Simulation summary

Q: What does DFT-PBEsol give for a (010)-oriented surface of Ag$_5$Al (Cmmm, No. 65) (18.1 Å thin film)?
A: The work function φ is 4.4 eV.

Task: estimate the SCAN+rVV10 result for NbPd2 (I4/mmm) (remark: doubtful: it includes the strain energy of another functional's geometry).
Answer: heat of formation -0.5 eV/atom

Q: What does HSE12 give for LaCoPoO$_6$ (P312, No. 149)?
A: The calculated largest eigenvalue gap in the neighborhood of the Fermi level is 3.449 eV and the calculated highest occupied to lowest unoccupied eigenvalue gap is 3.449 eV.

Q: What does PET-OMat-S (machine-learned potential) give for a neutral Ni-on-Mg antisite (next to 3 Hf, 1 Mg and 12 Ni) in Mg3HfNi8 (Cm) (36-atom cell, from the pure elements)?
A: The ΔE$_f$ is 0.6 eV.

Task: estimate the DFT-PBEsol result for a Cd dopant on an Ag site ($\mathrm{Cd_{Ag}}$) (next to 4 Ag and 8 Al) in Ag$_3$Al$_5$ (P$\bar{4}$m2, No. 115) (1-in-12 replacement).
Answer: DOS near E$_F$ (about ±0.4 eV) 0.368 states/eV per atom

Q: What does DFT (LDA) give for a free-standing 2D crystal of CrGaSe$_3$ (P2$_1$/m, No. 11) (layer number N = 1)?
A: The largest atomic spin magnetic moment is 3.152 μ_B.

Task: estimate the DFT-HSE06 result for a (110)-oriented surface of Zr$_2$MnCu (P4/mmm, No. 123) (9.0 Å thin film).
Answer: calculated VBM–CBM gap 0.0 eV

Task: estimate the LAK result for a neutral Al-site vacancy ($\mathrm{V_{Al}}$) (site 3 of 3) in GaAl$_3$As$_2$Sb$_2$ (R3m, No. 160) (32-atom supercell, elemental reference states) (remark: doubtful: it includes the strain energy of another functional's geometry).
Answer: ΔE$_f$ 2.5 eV

Task: estimate the DFT-r2SCAN result for a (010)-oriented surface of Ti$_6$CoCu$_5$ (Cmm2, No. 35) (19.4 Å thin film).
Answer: DOS near E$_F$ (about ±0.2 eV) 0.658 states/eV per atom

Task: estimate the DFT (LDA) result for the (110) surface of Ni4CuAl3 (P4/mmm) (6.1 Å film).
Answer: work function φ 5.0 eV

Task: estimate the DFT (LDA) result for a (11$\bar{2}$0)-oriented surface of KMnSbI$_6$ (P312, No. 149) (15.1 Å thin film).
Answer: conduction band minimum below the vacuum level 4.2 eV

Q: What does DFT (LDA) give for the neutral Sn self-interstitial ($\mathrm{Sn_{i}}$) in Zr$_6$FeSn$_2$ (P$\bar{6}$2m, No. 189) (27-atom supercell, elemental reference states) (remark: doubtful: it includes the strain energy of another functional's geometry)?
A: The ΔE$_f$ is 0.9 eV.

Q: What does DFT-r2SCAN give for a Hf dopant on a Ti site ($\mathrm{Hf_{Ti}}$) (14-fold site) in Ti$_3$Co$_4$Zn (R$\bar{3}$m, No. 166) (1-in-12 replacement)?
A: The substitutional energy is 0.2 eV.

Task: estimate the PET-OMAD-S (machine-learned potential) result for K$_2$CdSnS$_4$ (I$\bar{4}$, No. 82).
Answer: heat of formation -0.9 eV/atom

Q: What does N12 give for a (10$\bar{1}$1)-oriented surface of NbCu$_2$ (P6/mmm, No. 191) (10.5 Å thin film)?
A: The work function φ is 4.0 eV.

Q: What does r²SCAN+D3(BJ)-ATM give for a neutral Ta-site vacancy ($\mathrm{V_{Ta}}$) in Ta$_2$O$_5$ (Cmcm, No. 63) (42-atom simulation cell, O-rich chemical potentials)?
A: The ΔE$_f$ is 5.1 eV.

Task: estimate the DFT-PBEsol result for the (100) surface of BaAgSF (P4/nmm) (16.8 Å film).
Answer: surface energy σ 0.6 J/m^2

Q: What does DFT-r2SCAN give for a Ga dopant on an In site ($\mathrm{Ga_{In}}$) (site 5 of 6) in In$_6$PAs$_2$Sb$_3$ (P1, No. 1) (1-in-12 replacement)?
A: The substitutional energy is -0.1 eV.

Task: estimate the DFT-r2SCAN result for N substituting for O in Ca3ZnO (R-3m) (1 in 7).
Answer: DOS near E$_F$ (about ±0.4 eV) 0.542 states/eV per atom

Q: What does HISS+SOC give for the (101) surface of ScTe4 (P4/mcc) (9.7 Å film)?
A: The calculated VBM–CBM gap is 0.8 eV.

Q: What does r²SCAN+D3(BJ) give for an As dopant on a S site ($\mathrm{As_{S}}$) (site 1 of 8) in TaW$_2$MoS$_8$ (Cm, No. 8) (1-in-32 replacement)?
A: The substitutional energy is 2.1 eV.

Q: What does DFT-r2SCAN give for Nb5Si2P (Fmmm)?
A: The lattice parameter a is 9.244 Å, the cell length b is 9.244 Å and the c is 11.85 Å.

Q: What does DFT-r2SCAN give for Ac$_4$Cd$_4$AsP$_3$O$_4$ (I4mm, No. 107)?
A: The calculated VBM–CBM gap is 1.6 eV.

Task: estimate the DFT-r2SCAN result for Ag substituting for Ru in BaLaRu2Ge2 (P4mm) (1 in 8).
Answer: substitutional energy 1.2 eV

Task: estimate the DFT-HSE06 result for a neutral H-site vacancy ($\mathrm{V_{H}}$) (next to 1 P) in K$_2$H$_6$CoP$_2$O$_8$ (C2/m, No. 12) (38-site supercell).
Answer: calculated largest eigenvalue gap in the neighborhood of the Fermi level 2.981 eV, calculated highest occupied to lowest unoccupied eigenvalue gap 2.981 eV, net μ$_{spin}$ per cell 5 μ_B and largest atomic spin magnetic moment 2.709 μ_B

Q: What does HISS give for a (11$\bar{2}$0)-oriented surface of ZnReF$_6$ (R$\bar{3}$, No. 148) (12.9 Å thin film)?
A: The calculated VBM–CBM gap is 4.1 eV.

Q: What does DFT-HSE06 give for a (11$\bar{2}$0)-oriented surface of Ba$_2$Ga$_3$Si (P$\bar{6}$m2, No. 187) (8.6 Å thin film)?
A: The DOS near E$_F$ (about ±0.2 eV) is 0.437 states/eV per atom.

Q: What does DFT-HSE06 give for W substituting for Si in HfSiO4 (I41/amd) (1 in 8) (remark: doubtful: two programs disagree under PBEsol)?
A: The largest atomic spin magnetic moment is 0.862 μ_B.

Task: estimate the DFT-r2SCAN result for TiTa$_2$C$_2$ (C2/c, No. 15).
Answer: DOS near E$_F$ (about ±0.4 eV) 0.478 states/eV per atom

Task: estimate the DFT-PBEsol result for Sn$_5$Ge$_4$Si$_3$ (Cm, No. 8).
Answer: DOS near E$_F$ (about ±0.4 eV) 0.188 states/eV per atom

Task: estimate the r²SCAN+rVV10 result for a (100)-oriented surface of Ni$_5$Zn$_2$As (I4/mmm, No. 139) (9.0 Å thin film).
Answer: work function φ 4.7 eV

Task: estimate the DFT-PBEsol result for In$_5$CN$_4$ (I4/m, No. 87).
Answer: DOS near E$_F$ (about ±0.4 eV) 0.389 states/eV per atom